First-principles data

Calculations on the sodium zinc arsenide NaZnAs (space group P-6m2) with DFT-r2SCAN yield an E_form of -0.5 eV/atom. Calculations on NaH2BCO5 (space group P-1) with r2SCAN+rVV10 yield an E_form of -1.8 eV/atom. With DFT-r2SCAN, we obtain for the yttrium scandium phosphide Y2ScP3 (space group P-3m1) an E_form of -1.8 eV/atom. Calculations on cesium hydrogen selenate (CsHSeO4) (space group P21/c) with r2SCAN+rVV10 yield an E_form of -1.2 eV/atom. Calculations on Zr2AlSi (space group P21/m) (no spin) with DFT-r2SCAN yield an E_form of -0.7 eV/atom. Calculations on double perovskite CuCs2SbBr6 with HSEsol yield an E_form of -1.2 eV/atom. With DFT-PBE, we obtain for CsBaLuI6 (space group R3) an E_form of -1.5 eV/atom. Calculations on K2Te7 (space group R-3c) with r2SCAN+rVV10 yield an E_form of -0.4 eV/atom. Calculations on Sm2Pt2Ag (space group P4/mbm) with DFT-r2SCAN yield an E_form of -1.0 eV/atom. With DFT-PBE, we obtain for Cs4Th3O8 (space group R-3m) an E_form of -2.6 eV/atom. With r2SCAN+rVV10, we obtain for KAgIn2Te4 (space group I-4) an E_form of -0.5 eV/atom. With r2SCAN+rVV10, we obtain for silver bismuth telluride (AgBiTe2) (space group P-3m1) an E_form of -0.2 eV/atom. With DFT-r2SCAN, we obtain for LaCu (space group Pnma) an E_form of -0.2 eV/atom. Calculations on mercuric oxide (HgO) (space group P3112) with r2SCAN+rVV10 yield an E_form of -0.4 eV/atom. As measured, HgO (Pnma) has a formation enthalpy of -90.79 kJ/mol (298 K). Calculations on CsFe(CN)3 (space group R3m) with DFT-PBEsol yield an E_form of -0.2 eV/atom. Calculations on Na2MnF5 (space group P4/mcc) with r2SCAN+U yield an E_form of -2.8 eV/atom.